First-principles data

1. rhombohedral dibismuth triselenide, Se-site Sb, substitutional on Wyckoff letter c (multiplicity 6), bismuth coordination number 3, mean neighbour distance 2.85 Å: r²SCAN+rVV10 Bader charge of the Sb atom (defect charge +5) 0.91 e, Bader charge of the Sb atom (defect charge -1) -0.13 e